HSE06 predicts that the Al-Sc pair (AlSi–ScSi) in 4H-SiC (ground-state structure at each charge state q) (remark: not checked against measurements) has a relaxation volume (charge -1, Fermi level at the valence band top) of 12.8 Å³, a relaxation volume (charge -1, Fermi level at the conduction band bottom) of 12.4 Å³, a slope of the formation energy with tensile biaxial strain in the (001) plane (charge -1, Fermi level at the valence band top) of -372 meV/%, a slope of the formation energy with tensile strain under uniaxial stress along [100] (charge -1, Fermi level at the valence band top, minimum over orientations) of -152 meV/% and a slope of the formation energy with tensile strain under uniaxial stress along [100] (charge -1, Fermi level at the valence band top, maximum over orientations) of -145 meV/%. HSE06 on r2SCAN+rVV10 geometries predicts that AlN (wurtzite), Zn content 8.33% and Zr content 8.33% of cation sites ((0001) film biaxially strained by -3%, one Al40Zn4Zr4N48 SQS, P reversal in 48 f.u., lowest path found, path unconstrained) (remark: not checked against measurements) has a switching barrier of 92.2 meV per formula unit. ωB97M-V//r2SCAN+rVV10 predicts that the ligand transfer F* + TiCl4 → Cl* + TiFCl3, which hands Cl to a top Ga atom (originally bonded to 3 N and 3 F) on GaN(0001) with 0.75 ML F (relative to top-layer Ga) (surface unit cell of 1.40 nm²) (remark: not checked against measurements; other bonds change too; the polar slab has an unscreened field) has a reaction energy (from the most strongly bound state found to the separated products) of 2.77 eV. ωB97M-V//r2SCAN+rVV10 predicts that the reaction As2(g) → As2* (adsorption of a growth species) on unpassivated clean AlSb(110) surface (surface cell area 1.61 nm²) (remark: not checked against measurements) has an adsorption energy (negative if bound) of -1.33 eV. optB88-vdW//rev-vdW-DF2 gives the reaction CH3OH* → CH3O* + H* on Ir(111) precovered with 7.8 Cl per nm² (1.03 nm² cell) (remark: the same calculation in rev-vdW-DF2 missed its lab check on clean surfaces' barriers; the layer rearranges into a higher form than its reference, and a lower one may exist; the search may have missed a lower arrangement of the layer) an activation barrier from the adsorbed reactant of 1.44 eV, a reverse activation barrier from the separately adsorbed products of 0.49 eV, an energy of the transition state relative to the gas-phase reactant of 0.75 eV and an energy of the transition state less that on the clean surface, both relative to the gas of 0.74 eV. r2SCAN on HSE06 geometries gives a Fe-on-Al substitution (FeAl) in wurtzite AlN (space group P63mc) (charge +1, spin 2, about C3v symmetry, nucleus: Al with 4 N at 1.87 to 1.90 Å, 3.14 Å from the atom with the most spin, mean of 6 alike) (remark: the sign means little, as η is near 1) a quadrupole coupling eQVzz/h of ²⁷Al of -2.53 MHz. r2SCAN predicts that Ba on Hf's site next to Sr on Hf's site in monoclinic HfO2 (space group P21/c) (charge -2, on the O site with 3 Hf at 2.04 to 2.14 Å) (remark: such values missed their lab check) has an initial-state O 1s binding-energy shift from the perfect crystal (one atom 1.4 Å from the defect's centre) of 1.91 eV, an initial-state O 1s binding-energy shift from the perfect crystal (one atom 2.5 Å from the defect's centre) of -1.44 eV, an initial-state O 1s binding-energy shift from the perfect crystal (one atom 2.7 Å from the defect's centre, the lower in value of 2 sorts there) of -0.71 eV, an initial-state O 1s binding-energy shift from the perfect crystal (one atom 2.7 Å from the defect's centre, the higher in value of 2 sorts there) of 2.55 eV, an initial-state O 1s binding-energy shift from the perfect crystal (one atom 2.8 Å from the defect's centre, the lower in value of 2 sorts there) of -0.85 eV and an initial-state O 1s binding-energy shift from the perfect crystal (one atom 2.8 Å from the defect's centre, the higher in value of 2 sorts there) of -0.63 eV. r2SCAN predicts that the C-vacancy pair (C_i–V_Al) in hexagonal Al5W (space group P6322) (vacant Al 2b site) has a relaxation volume (216-site supercell) of 3.2 Å³, a distance from the defect atom to the nearest Al atom of 1.96 Å and a distance from the C defect atom to the center of the vacant site of 1.89 Å. r2SCAN predicts that nickel at the (10-13)[1-210] symmetric tilt grain boundary in hcp ruthenium (0.67 nm² per solute atom) (remark: only its sign was checked against measurements; the host has moments that may be an artifact) has a Rice-Wang change in the work of separation per solute atom (negative if embrittling) (solute at its most stable site on either fracture surface) of -0.34 eV and a change in the work of separation per area (solute at its most stable site on either fracture surface) of -0.08 J/m². r2SCAN predicts that a Ga atom (bonded to 5 O; 2.24 Å from the defect) at an O vacancy (charge +2; the missing O was bonded to 3 Ga; nearest metals Ga at 1.6 Å, Ga at 2.1 Å, Ga at 2.2 Å, Ga at 3.1 Å and Ga at 3.3 Å) in amorphous Ga2O3 (remark: such values missed their lab check; a learned potential made the glass; includes a lasting rearrangement of the glass) has a quadrupole coupling C_Q of ⁷¹Ga of 13.8 MHz and a field-gradient asymmetry η of 0.75. harmonic transition-state theory on RPBE//rev-vdW-DF2 gives the dissociation of adsorbed HCHO into adsorbed HCO and adsorbed H on the Si-terminated (021) surface of ZrSi2 (c < a < b setting) a log10 of the forward rate constant in s⁻¹ (200 °C) of 0.6, a log10 of the forward rate constant in s⁻¹ (300 °C) of 2.8, a log10 of the forward rate constant in s⁻¹ (400 °C) of 4.3, a log10 of the backward rate constant in s⁻¹ (300 °C, per site at unit coverages) of 3.6 and a log10 of the reaction probability per collision from the gas (300 °C) of -4.1. PBEsol + harmonic transition-state theory on rescaled r2SCAN geometries and vibrations gives C_i migration in orthorhombic MoN (space group Pnma) (C replacing N at rest, the N atom expelled, D along [100] (slowest direction)) (remark: not checked against measurements; a lower path may have been missed; most of the impurity would be trapped at vacancies, so a measured diffusivity would be lower; reaching this path from the most stable site may cost more) a log10 of the diffusivity in m²/s (100 °C) of -60.2, a log10 of the diffusivity in m²/s (400 °C) of -36.1, a log10 of the diffusivity in m²/s (800 °C) of -25.0, an activation energy of diffusion (Arrhenius slope at 400 °C) of 4.00 eV and a log10 of the diffusion prefactor D0 in m²/s (400 °C) of -6.2. B3LYP-D4/C-PCM predicts that the first transition state in the aqueous oxidation of the Si-Si bond of Si(OH)-Si at a corner of a ten-atom cage cut from silicon and capped with H, as on a (111) face (a cluster model of silicon) by H2O2 with F⁻ (3 further explicit waters, etchant at 1 mol/L, its parts already together, multistep oxidation; at this point: Si-O forms and H transfer) has a Si-Si distance (bond to the leaving group) of 2.353 Å, a magnitude of the imaginary frequency of 140 cm-1, a Si-O distance (forming bond) of 2.036 Å and an angle between the forming bond and the bond to the leaving group of 88 degrees. HSE06 ΔSCF gives an O atom (bonded to 1 S at 1.71 Å, 1 Al at 1.84 Å and 1 In at 2.15 Å; bonded to the added S; at the interface) at an O vacancy with added S (charge +2; 0.7 Å into the amorphous InGaZnO4 from the interface) in a stack of amorphous Al2O3 on amorphous InGaZnO4 (remark: atoms' shifts narrowly missed their lab check; one small model of the interface; includes a wider rearrangement of the stack; atoms move off their sites) a core-level O 1s binding-energy shift (relative to the mean line inside the atom's own layer without the defect) of 1.57 eV. r2SCAN+rVV10 gives the band of the symmetric Mo-Cl stretch of Cl bonded to three Mo (mixed with the symmetric W-Cl stretch of Cl bonded to Mo and W; one mode per cell) at the reacting site after the step WCl5 → WCl4* + Cl* on pristine Mo(110) slab (1.1 nm² supercell) (remark: such values missed their lab check in r2SCAN+rVV10; the product may have lower forms) a harmonic wavenumber of 301 cm-1. r2SCAN gives an α-In2Se3-type monolayer of AlGaSeTe2 (Te-Al-Se-Ga-Te from the bottom) (relaxed from a polar start, fourfold metal below and sixfold above) (remark: not checked against measurements; the polar form is unstable; another form is lower than the polar one) a valence band maximum relative to the vacuum above of -5.728 eV and a conduction band minimum relative to the vacuum above of -4.828 eV. r2SCAN ΔSCF on r2SCAN+rVV10 geometries gives a Ta atom (in C8H24N4Ta; bonded to 4 N, and to O of the surface) of the adsorbed product of the step O-H* + Ta(NMe2)5 → O-Ta(NMe2)4* + HNMe2 on hydroxylated (001) surface of anatase TiO2 with 4.7 terminal OH groups per nm² (surface coverage 0.78 nm⁻²) (remark: not checked against measurements; the real surface's full reconstruction is left out; the product may have lower forms; less sure for a transition metal in a compound) a core-level Ta 4f7/2 binding-energy shift (relative to Ta bonded to 5 N in gaseous Ta(NMe2)5) of 1.08 eV, an initial-state part of the Ta 4f7/2 shift (relative to Ta bonded to 5 N in gaseous Ta(NMe2)5) of 1.88 eV and a final-state (screening) part of the Ta 4f7/2 shift (relative to Ta bonded to 5 N in gaseous Ta(NMe2)5) of -0.80 eV. ωB97M-V/SMD//B3LYP-D4 predicts that the cleavage of the Si–O bond by aqueous F⁻ in the SiF3-OSiH3 cluster model of SiO2 (no additional explicit waters, 1 M etchant, associative pathway) (remark: this method missed its lab check; the vibrations don't confirm a saddle; with so few waters the separated reactants lie too high, so the etchant seems too reactive) has an electronic energy of the first transition state relative to the separated reactants (Si-F forms) of -5.7 kJ/mol. RPBE predicts that diffusion of Zn along the Σ11 (113)[1-10] symmetric tilt GB in fcc Rh (remark: the same calculation in r2SCAN missed its lab check) has an energy of the substitutional Zn above the most stable state of Zn there of 0.00 eV and an energy of the pair of substitutional Zn and a vacancy on Rh sites above the most stable state of Zn there of 1.27 eV. r2SCAN+rVV10 predicts that initially bare Au(100), after adsorbing 11.9 H per nm² (1.34 nm² cell) has a number of broken back bonds in the cell of 0. r2SCAN gives the N-Zn pair (NO–ZnIn) in cubic In2O3 (charge +4, C1 symmetry, further mode above the host's phonon bands: the 2nd highest of 3 calculated, largest on an O with 4 In as neighbours) (remark: the defect has a further local mode, which wasn't calculated) a harmonic wavenumber of 647 cm-1. r2SCAN+rVV10 predicts that a bilayer of PtSSe (Se-Pt-S from the bottom) on PtSSe (S-Pt-Se from the bottom) with its upper layer shifted 5/12 of the cell's long diagonal from AbC CaB stacking (bottom-up stacking notation with anions in capitals, the AbC AbC registry lies at 1/3) (remark: not checked against measurements) has an energy relative to AbC AbC stacking of 10.50 meV per unit cell and an interlayer spacing between the facing atomic planes of 3.190 Å. PBEsol ΔSCF on r2SCAN geometries gives a W atom (bonded to 1 N at 1.90 Å and 9 W at 2.66 to 3.40 Å; bonded to the added N; in the electrode's outer plane that the polarization points away from) at N on O's site (1.8 Å into the orthorhombic Hf0.5Zr0.5O2 from the electrode's outer plane that the polarization points away from) in a stack of orthorhombic Hf0.5Zr0.5O2 between W(001) electrodes (remark: atoms' shifts narrowly missed their lab check; one small model of the interface) a core-level W 4f binding-energy shift (relative to the same atom without the defect) of 0.13 eV, an initial-state part of the W 4f shift (relative to the same atom without the defect) of 0.06 eV and a final-state (screening) part of the W 4f shift (relative to the same atom without the defect) of 0.07 eV. r2SCAN predicts that layered hexagonal (held flat) AlN with Mg on 12.5% of the cation sites and Zr on 12.5% of the cation sites, with the dopants confined to every second basal plane (no applied stress or strain, modeled with an Al36Mg6Zr6N48 cell) (remark: not checked against measurements) has a lattice constant a of 3.392 Å and a lattice constant c of 4.279 Å.